Computed values

Formula  Space group  Functional  Result
KBa4B3N6  Im-3m  r2SCAN  mean electron mass 0.43 electron masses
La5AsTe4  I4/mmm  r²SCAN+rVV10  shear modulus 29.3 GPa; Young's modulus 76.0 GPa; Poisson ratio 0.30; density 6.47 g/cm³; hydrostatic bulk modulus 62.2 GPa; universal anisotropy index 2.8